DFT results

According to r2SCAN+rVV10, In2BiP (space group I-42d, tetragonal) (remark: without scattering by electrons) has a phononic thermal conductivity κph parallel to the crystallographic a axis at 300 K from the BTE at the r2SCAN level of 5.75 W/m·K, a lattice thermal conductivity along the b axis at 300 K (BTE, r2SCAN) of 5.75 W/m·K, a κph ∥ c (300 K, BTE, r2SCAN) of 4.88 W/m·K, a κL (avg., isotopically pure, 300 K, r2SCAN-BTE) of 5.47 W/m·K and a lattice thermal conductivity along the most conductive direction at 300 K (BTE, r2SCAN) of 5.75 W/m·K. According to r2SCAN, a (0001) slab of Cu5Ge (space group R32, rhombohedral) has a surface energy γ of 1.2 J m⁻². According to r2SCAN, a (210) slab of Zn2GeO4 (zinc germanate) (space group Pnma, orthorhombic) has a surface energy γ of 0.8 J m⁻². According to r2SCAN, the (001) surface of inverse spinel NiFe2O4 (space group Imma) (remark: may be polar) has a surface energy γ of 1.5 J m⁻². According to r2SCAN, MgZn2Se3 (space group Cc) has a total magnetic moment per atom of 0.0 μ_B/atom. According to r2SCAN, Bi3W2SbO12 (space group P1, triclinic) has a crystal density of 8.69 g/cm3, an energy above the convex hull of competing phases of 8 meV/atom and a cohesive energy Ec of 5.13 eV per atom. At the r2SCAN+DMFT at 600 K with a fixed double counting level, Y2Co3Ge5 (space group Ibam, orthorhombic) (remark: with mostly assumed scattering) shows a κe(600 K) from paramagnetic DMFT of 17.8 W/m·K. According to r2SCAN, HfCuGeAs (space group P4/nmm, tetragonal) has a shear modulus of 75 GPa and a modulus of elasticity in tension of 189 GPa. According to r2SCAN, YPt4 (space group Imma, orthorhombic) has a crystal density of 16.84 g/cm3, a cohesive energy Ec of 6.20 eV per atom and a D(EF) of 0.64 per eV per atom. According to HSE06, MgTeO4 (space group P2/c, monoclinic) has an ε∞ of 3.41, a frequency of the lowest Γ-point optical mode of 165 1/cm and a maximum zone-center phonon frequency with LO-TO splitting of 871 1/cm. At the PBE0 level, corundum-type rhodium(III) oxide shows an E_form of -0.9 eV per atom. As measured, Rh2O3 (phase not stated) has a formation enthalpy of -382.39 kJ/mol, or -0.79263 eV/atom (298 K). At the r2SCAN level, the (332) surface of Nb2Co (space group I4/mcm) (no spin) shows a WF of 4.2 eV. According to r2SCAN, La2HfPd9 (space group P4/mmm, tetragonal) has a cell volume per atom of 18 Å^3/atom. At the r2SCAN+rVV10 level, Y3Cu2 (space group P4/mbm, tetragonal) shows a shear modulus of 26 GPa and a modulus of elasticity in tension of 70 GPa. According to r2SCANh, Mg2ZrO4 (space group C2/m, monoclinic) has a cell volume per atom of 13 Å^3/atom. According to r2SCAN+rVV10, the (001) surface of TlScO2 (space group Pmmn) has an ionization potential of 4.5 eV. According to HSE06, orthorhombic perovskite sodium tantalate (space group Pnma, orthorhombic) has a total magnetic moment per atom of 0.0 μ_B/atom. At the r2SCAN+rVV10 level, Mn2Al (space group I4/mmm, tetragonal) shows a computed energy band gap of 0.0 eV. According to r2SCAN, Y3MgN (space group Pm-3m, cubic) has a bulk elastic modulus of 75 GPa. At the Meep, on r2SCAN level, Mn3Pd7 (space group C2/m) shows a polarization extinction ratio (PER) of the wire grid at 365 nm of 29.1 dB and a WGP transmittance at 365 nm of 68 %. At the r2SCANh level, Cd2SnO4 (cadmium stannate) (space group Pbam, orthorhombic) (remark: without LO-TO splitting) shows a highest Γ-point phonon frequency of 628 1/cm. According to HSE06 with spin-orbit coupling, Sr3Sb2Te2S4 (space group R-3m) has a conduction-band density of states mass md* on the n-type side of 0.31 m_e and a computed excess of the smallest direct bandgap over the fundamental bandgap of 0.00 eV. At the r2SCAN+rVV10, harmonic level, MnTi2S6 (space group C2/m, monoclinic) shows a r2SCAN frequency of the lowest optical mode at Γ (negative values denote imaginary frequencies) of 93 1/cm, a highest q = 0 phonon frequency from the analytic part of the r2SCAN dynamical matrix of 375 1/cm, a lowest wavenumber of the cell-doubling phonons calculated with r2SCAN (negative if imaginary) of 22 1/cm, a largest imaginary phonon frequency (r2SCAN, given as negative, 0 if none) of 0 1/cm, a r²SCAN maximum phonon frequency ω_max of 389 1/cm and a r²SCAN mean phonon frequency of 235 1/cm. According to r2SCAN+rVV10, a (11-20) slab of ordered InSe0.75S0.25 (space group P6_3mc, hexagonal) has a surface energy γ of 0.8 J m⁻². According to r2SCAN, a (001) slab of Hf4ZrN4 (space group I4/m, tetragonal) has a WF of 2.6 eV. At the r2SCAN level, LaGe (lanthanum monogermanide) (space group Pnma, orthorhombic) (remark: the magnetic order is undecided) shows a total magnetic moment per atom of 0.0 μ_B/atom. At the r2SCANh level, bronze-phase titanium dioxide shows a static k value of 29. Measurements on TiO2 (phase not stated) find a static permittivity of 85 (at 1 MHz). According to r2SCAN, a (0001) slab of LiCu6 (space group R-3, rhombohedral) has a surface energy γ of 1.4 J m⁻². At the r2SCAN+rVV10 level, rock-salt SrSe (space group Fm-3m) shows an E_form of -2.4 eV per atom. As measured, SrSe (Fm-3m) has a formation enthalpy of -92.2 kcal/mol, or -2 eV/atom (298 K). According to rev-vdW-DF2, ordered Al2CSe0.5S0.5 (space group P3m1, trigonal) has a crystal density of 3.13 g/cm3 and an energy above the convex hull of competing phases of 2 meV/atom. According to r2SCAN, the (10-1) surface of Zn5In2S8 (space group P2) has a surface energy γ of 0.6 J m⁻². According to r2SCAN, La3GaO (space group Pm-3m) has a ρph(300 K) along the best-conducting direction (r2SCAN, SOC-corrected where applicable) of 29.34 μΩ cm.